Crystal & Symmetry & Case & Functional & Remark & Substitutional energy [eV] \\
\hline
zinc orthosilicate phase II & - & point defect C$_\text{Zn}$, 1 in every 8 substituted & DFT-PBEsol & - & 6.63 \\
cupric selenate (CuSeO$_{4}$) & C2/c & point defect Ta$_\text{Se}$, 1 in every 6 substituted & MACE-MPA-0 (machine-learned potential) & - & -6.30 \\
Cu3AsS4 & P-43m & Sc substituting for Cu, 1 in 12 & DFT-PBEsol & - & -2.74 \\
Cd5ZnTe6 & I222 & Sb substituting for Te (next to 3 Cd and 1 Zn), 1 in 12 & DFT-HSE06 & doubtful: it includes the strain energy of another functional's geometry & 1.76 \\
titanium monosilicide (TiSi) & Cmmm & point defect Nb$_\text{Ti}$, 1 in every 16 substituted & DFT-r2SCAN & - & 0.36 \\
AlSc$_{2}$ & P6$_{3}$/mmc & point defect Zn$_\text{Al}$, 1 in every 12 substituted & MACE-MPA-0 (machine-learned potential) & - & 0.37 \\
triclinic bismuth orthotantalate & - & point defect Ce$_\text{Ta}$ (site 1 of 2), 1 in every 4 substituted & r2SCAN-L & doubtful: it includes the strain energy of another functional's geometry & 1.54 \\
Pt4SSe5Te2 & P3m1 & Cl substituting for Se (site 1 of 5), 1 in 15 & r2SCAN+rVV10 & - & 0.26 \\